According to r2SCAN ΔSCF on r2SCAN+rVV10 geometries, a C atom (in a molecule with no bond to the surface; bonded to H and 2 C; one of 4 alike) of intact adsorbed benzotriazole on α-cristobalite SiO2(101) surface with 4.9 single silanol groups per nm² (coverage 0.61 per nm²) (remark: its lab check passed, but had no case like this) has a core-level C 1s binding energy (from the vacuum level of the adsorbate-free surface, calibrated to one measured line) of 290.58 eV.